Calculated properties

At the r²SCAN+rVV10 level, the reaction H2O(g) → OH* + H* (dissociative adsorption; OH goes to the In rest atom and H to the In adatom) at an adatom and the nearest rest atom (bare In and bare In) on clean InN(0001)-2×2 with In adatoms (1.30 nm² cell) shows a Bader charge of the reacting O atom at the transition state of -1.17 e and a Bader charge of the reacting H atom at the transition state of -0.07 e.
According to r²SCAN+rVV10, the reaction [C5H7O2]* + Ru(tmm)(CO)3 → [C5H7O2]Ru(tmm)(CO)2* + CO (Ru(tmm)(CO)3 = tricarbonyl(trimethylenemethane)ruthenium) at a full inhibitor layer of acetylacetone (enol) (bound by Hacac → C5H7O2* + ½ H2; 2.5 per nm²) on bare Ru(0001) (1.57 nm² cell) has a Bader charge of the reacting O atom at the transition state of -1.18 e, a Bader charge of the reacting Ru atom at the transition state of 0.86 e and a Bader charge of the reacting C atom at the transition state of 1.14 e.
At the r²SCAN+rVV10 level, the reaction O-H* + HfCpCl3 → O-HfCl3* + CpH (HfCpCl3 = trichloro(cyclopentadienyl)hafnium) on hydroxylated monoclinic ZrO2(-111), with 4.5 bridging OH per nm² (1.33 nm² cell) shows a Bader charge of the reacting O atom at the transition state of -1.24 e, a Bader charge of the reacting H atom at the transition state of 0.40 e and a Bader charge of the reacting Hf atom at the transition state of 2.53 e.
At the r²SCAN+rVV10 level, the reaction Mo(C6H6)2 → Mo(C6H6)* + C6H6 on amorphous SiO2 with 4.1 OH per nm² (1.45 nm² cell) (remark: one patch of a glass that a learned potential made; the slab has a lower form) shows a Bader charge of the reacting O atom at the transition state of -1.46 e and a Bader charge of the reacting Mo atom at the transition state of 1.09 e.
At the r²SCAN+rVV10 level, the etch step *La + *OH + HBr(g) → *La-Br + H2O(g) (HBr turning OH into H2O) on hydroxylated hexagonal La2O3(0001), with 10.0 OH per nm² (surface unit cell of 1.20 nm²) (remark: the saddle covers only a later part of the step; the saddle may be that of another motion; the surface has many forms, and lower ones may exist; the surface is metastable, as it has a lower form) shows a Bader charge of the reacting O atom at the transition state of -1.24 e, a Bader charge of the reacting Br atom at the transition state of -0.78 e and a Bader charge of the reacting H atom at the transition state of 0.58 e.
According to r²SCAN+rVV10, the reaction O-H* + Hf(NMe2)4 → O-Hf(NMe2)3* + HNMe2 (Hf(NMe2)4 = tetrakis(dimethylamido)hafnium) at a full inhibitor layer of acetylacetone (enol) (bound by Hacac + OH* → C5H7O2* + H2O; 2.8 per nm²) on Cu2O(100) slab with 5.6 bridge-bonded OH per nm² (native Cu oxide model) (1.43 nm² surface unit cell) has a Bader charge of the reacting O atom at the transition state of -1.27 e, a Bader charge of the reacting H atom at the transition state of 0.54 e, a Bader charge of the reacting Hf atom at the transition state of 2.50 e and a Bader charge of the reacting N atom at the transition state of -1.24 e.
At the r²SCAN+rVV10 level, the reaction HfCl4 → HfCl3* + Cl* at a full inhibitor layer of iodoethane (bound by EtI → C2H5* + I*; 1.7 per nm²), less one molecule per cell, on amorphous HfO2 surface bearing 6.7 OH groups per nm² (1.19 nm² surface unit cell) (remark: one patch of a glass that a learned potential made) shows a Bader charge of the reacting O atom at the transition state of -1.31 e and a Bader charge of the reacting Cl atom at the transition state of -0.72 e.
At the r²SCAN+rVV10 level, the reaction O-H* + Mo(PhEt)2 → O-Mo(PhEt)(PhEt·H)* (Mo(PhEt)2 = bis(ethylbenzene)molybdenum) at a full inhibitor layer of bis(dimethylamino)dimethylsilane (bound by SiMe2(NMe2)2 + H* → SiC4H12N* + C2H7N; 1.8 per nm²), less one molecule per cell, on amorphous Al2O3 surface bearing 7.2 OH groups per nm² (1.11 nm² surface unit cell) (remark: an unconfirmed saddle; one patch of a glass that a learned potential made; the slab has a lower form) shows a Bader charge of the reacting O atom at the transition state of -1.39 e, a Bader charge of the reacting H atom at the transition state of 0.38 e, a Bader charge of the reacting Mo atom at the transition state of 1.33 e and a Bader charge of the reacting C atom at the transition state of -0.14 e.
According to r²SCAN+rVV10, the reaction OH* + H2 → H* + H2O on disordered RuO2 layer on Ru(0001), with 3.8 OH per nm² (a model of ruthenium's native oxide) (1.57 nm² cell) (remark: one patch of a glass that a learned potential made) has a Bader charge of the reacting O atom at the transition state of -1.05 e.
According to r²SCAN+rVV10, the reaction O-H* + Hf(NMe2)4 → O-Hf(NMe2)3* + HNMe2 (Hf(NMe2)4 = tetrakis(dimethylamido)hafnium) at a full inhibitor layer of trimethoxy(propyl)silane (bound by Si(nPr)(OMe)3 + H* → SiC5H13O2* + CH4O; 1.8 per nm²) on TiN(111) with θ(O) = 1 at the next N sites and θ(H) = 1/3 on top of the O (1.62 nm² surface unit cell) (remark: an unconfirmed saddle) has a Bader charge of the reacting O atom at the transition state of -1.17 e, a Bader charge of the reacting H atom at the transition state of 0.42 e, a Bader charge of the reacting Hf atom at the transition state of 2.49 e and a Bader charge of the reacting N atom at the transition state of -1.15 e.
According to r²SCAN+rVV10, the reaction [C2H3O2]* + Mo(MeCp)(CO)2(NO) → [C2H3O2]Mo(MeCp)(CO)(NO)* + CO (Mo(MeCp)(CO)2(NO) = dicarbonyl(methylcyclopentadienyl)(nitrosyl)molybdenum) at a full inhibitor layer of acetic acid (bound by AcOH → C2H3O2* + ½ H2; 7.4 per nm²) on bare W(110) (1.48 nm² cell) (remark: an unconfirmed saddle) has a Bader charge of the reacting O atom at the transition state of -1.25 e, a Bader charge of the reacting Mo atom at the transition state of 1.63 e and a Bader charge of the reacting C atom at the transition state of 0.99 e.
According to r²SCAN+rVV10, the reaction O-H* + MoO2Cl2 → O-MoO2Cl* + HCl (first ligand exchange) on AlN(10-10), with one OH on each top Al and one H on each top N (0.93 nm² cell) has a Bader charge of the reacting O atom at the transition state of -1.36 e, a Bader charge of the reacting H atom at the transition state of 0.48 e, a Bader charge of the reacting Mo atom at the transition state of 2.63 e and a Bader charge of the reacting Cl atom at the transition state of -0.57 e.
At the r²SCAN+rVV10 level, the etch step *MoO + *O → MoO2(g) (the Mo is an adatom, and takes O from the terrace) on Mo(110) + 8.0 O nm⁻² (terrace) (surface unit cell of 1.12 nm²) shows a Bader charge of the reacting O atom at the transition state of -1.14 e.
At the r²SCAN+rVV10 level, the reaction OH* + aniline → NHPh* + H2O (surface group's replacement) on hydroxylated wurtzite ZnO(0001), with 5.6 bridging OH per nm² (1.08 nm² cell) (remark: the polar slab has an unscreened field) shows a Bader charge of the reacting O atom at the transition state of -1.25 e, a Bader charge of the reacting N atom at the transition state of -1.28 e and a Bader charge of the reacting H atom at the transition state of 0.58 e.
According to r²SCAN+rVV10, the reaction O-[C3H9Si]* + Ru(EtCp)2 → O-Ru(EtCp)* + [C3H9Si]EtCp (Ru(EtCp)2 = bis(ethylcyclopentadienyl)ruthenium) at a full inhibitor layer of (dimethylamino)trimethylsilane (bound by SiMe3(NMe2) + H* → SiC3H9* + C2H7N; 3.4 per nm²) on amorphous TiO2 surface bearing 4.1 OH groups per nm² (1.46 nm² surface unit cell) (remark: one patch of a glass that a learned potential made) has a Bader charge of the reacting O atom at the transition state of -1.21 e, a Bader charge of the reacting Si atom at the transition state of 2.90 e, a Bader charge of the reacting Ru atom at the transition state of 0.84 e and a Bader charge of the reacting C atom at the transition state of -0.48 e.
According to r²SCAN+rVV10, the reaction O-H* + Ru(EtCp)2 → O-Ru(EtCp)* + EtCpH (Ru(EtCp)2 = bis(ethylcyclopentadienyl)ruthenium) at a full inhibitor layer of (dimethylamino)trimethylsilane (bound by SiMe3(NMe2) + H* → SiC3H9* + C2H7N; 2.0 per nm²) on β-Si3N4(0001) with 6.0 OH and 6.0 NH per nm² (1.50 nm² cell) (remark: an unconfirmed saddle; the slab has a lower form) has a Bader charge of the reacting O atom at the transition state of -1.55 e, a Bader charge of the reacting H atom at the transition state of 0.11 e, a Bader charge of the reacting Ru atom at the transition state of 0.79 e and a Bader charge of the reacting C atom at the transition state of -0.03 e.
According to r²SCAN+rVV10, the reaction O-H* + Hf(MeCp)2Me(OMe) → O-Hf(MeCp)2(OMe)* + CH4 (Hf(MeCp)2Me(OMe) = methoxo(methyl)bis(methylcyclopentadienyl)hafnium) on amorphous Ta2O5 surface bearing 4.7 OH groups per nm² (1.27 nm² surface unit cell) (remark: one patch of a glass that a learned potential made; the slab has a lower form) has a Bader charge of the reacting O atom at the transition state of -1.26 e, a Bader charge of the reacting H atom at the transition state of 0.54 e, a Bader charge of the reacting Hf atom at the transition state of 2.31 e and a Bader charge of the reacting C atom at the transition state of -0.47 e.